Calculated properties

- iridium (Fm3̄m), vacancy-trapped hydrogen, H coordinated by 3 Ir: r2SCAN meta-GGA (remark: rough, from a coarse k-mesh) relaxation volume -3.0 Å³
- fluorite-type cobalt disilicide (Fm3̄m), Zn_Co: RPBE (remark: not checked against measurements) relaxation volume 7.9 Å³, slope of the formation energy with tensile biaxial strain in the (001) plane -63 meV/%, slope of the formation energy with tensile strain under uniaxial stress along [100] -19 meV/%
- α-alumina (R3̄c), Ru_Al, minimum-energy configuration at every charge state: DD-r²SCAN (remark: not checked against measurements) relaxation volume (charge -1, Fermi level at the valence band top) 8.1 Å³, relaxation volume (charge -1, Fermi level at the conduction band bottom) 0.0 Å³, slope of the formation energy with tensile biaxial strain in the (001) plane (charge -1, Fermi level at the valence band top) -302 meV/%, slope of the formation energy with tensile strain under uniaxial stress along [100] (charge -1, Fermi level at the valence band top) -106 meV/%
- wurtzite gallium nitride, Asᵢ, ground-state configuration along the migration path: DD-r²SCAN (remark: a rival form or path lies close; not checked against measurements) relaxation volume (charge +3, Fermi level at the valence band top) 21.9 Å³, relaxation volume (charge +3, Fermi level at the conduction band bottom) 40.0 Å³
- beta-silicon nitride, P_Si–P_Si complex, minimum-energy configuration at every charge state: DD-r²SCAN (remark: not checked against measurements) relaxation volume (charge -2, Fermi level at the valence band top) 3.8 Å³, relaxation volume (charge -2, Fermi level at the conduction band bottom) -0.7 Å³, slope of the formation energy with tensile biaxial strain in the (001) plane (charge -2, Fermi level at the valence band top) -77 meV/%, slope of the formation energy with tensile strain under uniaxial stress along [100] (charge -2, Fermi level at the valence band top, minimum over orientations) -57 meV/%, slope of the formation energy with tensile strain under uniaxial stress along [100] (charge -2, Fermi level at the valence band top, maximum over orientations) 20 meV/%
- nickel disilicide (Fm3̄m), Si_Ni: RPBE (remark: not checked against measurements) relaxation volume 9.3 Å³, slope of the formation energy with tensile biaxial strain in the (001) plane -46 meV/%, slope of the formation energy with tensile strain under uniaxial stress along [100] -14 meV/%
- monoclinic HfO2 (P21/c), C on O's site next to Ti on Hf's site, in its lowest form at each charge: DD-r²SCAN (remark: not checked against measurements) relaxation volume (charge +4, Fermi level at the valence band top) 3.1 Å³, relaxation volume (charge +4, Fermi level at the conduction band bottom) 8.1 Å³, slope of the formation energy with tensile biaxial strain in the (001) plane (charge +4, Fermi level at the valence band top) 77 meV/%, slope of the formation energy with tensile strain under uniaxial stress along [100] (charge +4, Fermi level at the valence band top) 42 meV/%
- ordered Hf₀.₅Zr₀.₅O₂ (Pc), Mn_Hf, chemically ordered alloy, most stable configuration at every charge state: DD-r²SCAN (remark: not checked against measurements) relaxation volume (charge -1, Fermi level at the valence band top) -1.8 Å³, relaxation volume (charge -1, Fermi level at the conduction band bottom) -4.0 Å³
- rhombohedral lanthanum aluminate (R3̄c), v_O–v_O complex, minimum-energy configuration at every charge state: HSE06 hybrid DFT (remark: rough, as the host's stress is far from linear; not checked against measurements) relaxation volume (charge 0) -2.1 Å³, slope of the formation energy with tensile biaxial strain in the (001) plane (charge 0) 50 meV/%, slope of the formation energy with tensile strain under uniaxial stress along [100] (charge 0, minimum over orientations) -15 meV/%, slope of the formation energy with tensile strain under uniaxial stress along [100] (charge 0, maximum over orientations) 53 meV/%
- 4H-silicon carbide (P6₃mc), Irᵢ, minimum-energy configuration at every charge state: HSE06 hybrid DFT (remark: not checked against measurements) relaxation volume (charge 0) 20.9 Å³, slope of the formation energy with tensile biaxial strain in the (001) plane (charge 0) -600 meV/%, slope of the formation energy with tensile strain under uniaxial stress along [100] (charge 0, minimum over orientations) -271 meV/%, slope of the formation energy with tensile strain under uniaxial stress along [100] (charge 0, maximum over orientations) -187 meV/%
- fcc copper, v_Cu–Ti_Cu complex, ground-state configuration along the migration path: DFT (PBEsol) (remark: a rival form or path lies close; this method missed its lab check) relaxation volume 0.2 Å³
- InGaZnO4 (P2/m), interstitial Ge, with its cations ordered, in the lowest form on its migration path: r2SCAN meta-GGA (remark: a rival form or path lies close; not checked against measurements) relaxation volume (charge +2, Fermi level at the valence band top) 29.1 Å³, relaxation volume (charge +2, Fermi level at the conduction band bottom) 35.5 Å³
- hexagonal La2O3 (P-3m1), Co on La's site, in its lowest form at each charge: DD-r²SCAN (remark: not checked against measurements) relaxation volume (charge -2, Fermi level at the valence band top) 4.1 Å³, relaxation volume (charge -2, Fermi level at the conduction band bottom) 3.1 Å³
- cubic yttrium oxide (Ia3̄), v_Y–Si_Y complex, ground-state configuration along the migration path: r2SCAN meta-GGA (remark: a rival form or path lies close; not checked against measurements) relaxation volume (charge -2, Fermi level at the valence band top) 1.6 Å³, relaxation volume (charge -2, Fermi level at the conduction band bottom) -7.1 Å³
- β-gallium oxide (C2/m), Mg_Ga, minimum-energy configuration at every charge state: HSE06 hybrid DFT (remark: not checked against measurements) relaxation volume (charge +1, Fermi level at the valence band top) 5.8 Å³, relaxation volume (charge +1, Fermi level at the conduction band bottom) 13.2 Å³
- bixbyite indium oxide, Feᵢ, ground-state configuration along the migration path: DFT (PBEsol) (remark: a rival form or path lies close; not checked against measurements) relaxation volume (charge +2, Fermi level at the valence band top) 12.1 Å³, relaxation volume (charge +2, Fermi level at the conduction band bottom) 22.7 Å³